When the loss of one H atom from adsorbed CH2CCHC to the Ru(10-15) surface, leaving CHCCHC* and H* is calculated with harmonic transition-state theory on r2SCAN+rVV10//rev-vdW-DF2 (remark: the same calculation in rev-vdW-DF2 missed its lab check on barriers), the log10(k_f/s⁻¹) at 200 °C is 5.7, the log10(k_f/s⁻¹) at 300 °C is 7.0, the log10(k_f/s⁻¹) at 400 °C is 7.9 and the log10 of the reverse rate constant in s⁻¹ at 300 °C, per site at unit coverages is 5.0.